DFT results

Formula, Case, Method, Remark, Magnitude of the vacuum potential step across the slab [eV]
a free-standing (011) film of 8 cation layers cut from monoclinic (P21/c) ZrO2, with 3 × (O replaced by NH) on each face per 38 Å² cell, r2SCAN on r2SCAN+rVV10 geometries, not checked against measurements; sensitive to the arrangement of H, 0.00
"slab model of the monoclinic HfO2 (010) surface (P21/c, free-standing, 6 cation layers)", "H2O adsorbed on both faces, 4 per 26 Å² on each", PBEsol on r2SCAN+rVV10 geometries, not checked against measurements; some molecules are loosely bound and turn easily; sensitive to the arrangement of H, 0.00